Simulation summary

Q: What does r2SCAN meta-GGA give for ScWC2 [P63/mmc]?
A: The Fermi-level density of states projected onto carbon p orbitals is 0.328 per eV per atom of any kind.

Task: estimate the r2SCAN meta-GGA result for CaTa3C4 [R-3m].
Answer: Fermi-level density of states projected onto carbon p orbitals 0.109 per eV per atom of any kind